DFT results

## W diffusion along the Σ3(112)[1-10] symmetric tilt GB in fcc Ir
RPBE results
remark: the same calculation in r2SCAN missed its lab check
segregation energy from its most stable site in bulk Ir (negative if bound): -0.05 eV

## zinc-blende InP (F-43m), O on P's site next to P on In's site, charge +3, atom: O with 1 P at 1.52 Å, part of the defect
HSE06 ΔSCF on r²SCAN geometries results
remark: such values missed their lab check; one k-point can split like atoms by about 0.3 eV
core-level O 1s binding-energy shift (relative to O on P's site at charge +1): 0.62 eV